{"compound": "RaAgSF", "space_group": "P4/nmm, no. 129", "system": "uniaxially strained by +3% along [001]", "method": "WC", "directionally averaged hole effective mass (harmonic mean) [m₀]": 0.671}
{"compound": "Cs2LaYO4", "space_group": "P2/m, no. 10", "method": "r2SCAN", "directionally averaged hole effective mass (harmonic mean) [m₀]": 1.106, "median of the energy distribution of optical transitions [eV]": 9.400}
{"compound": "B3 BeS", "system": "biaxially strained by -1.5% in the (111) plane", "method": "optPBE-vdW", "directionally averaged hole effective mass (harmonic mean) [m₀]": 0.482, "ΔE vs. the undeformed cell [meV per atom]": 4.889, "mean biaxial stress (tension positive) [GPa]": -3.586}
{"compound": "Cs2ThI6", "space_group": "Fm-3m, no. 225", "method": "HSE06", "remark": "doubtful", "directionally averaged hole effective mass (harmonic mean) [m₀]": 1.106}